Calculated properties

[r2SCAN ΔSCF] amorphous InGaZnO4 of low density (5.53 g/cm³), Ga atom (neighbours O at 1.82, 1.83 and 1.85 Å; H at 1.63 Å; nearest metal Zn at 3.10 Å; 1.63 Å from the defect) at an O vacancy holding one H (charge +1; as H on metal; the missing O was bonded to 1 Ga and 2 Zn; nearest metals Zn at 2.1 Å, Ga at 2.2 Å, Zn at 2.5 Å, Zn at 3.3 Å and Ga at 3.8 Å) (remark: not checked against measurements; a learned potential made the glass; includes a lasting rearrangement of the glass; without the cell's charged background, about 0.2 eV higher per unit of positive charge): Ga 2p core-level shift (CLS) from the mean Ga binding energy in the pristine film = -0.35 eV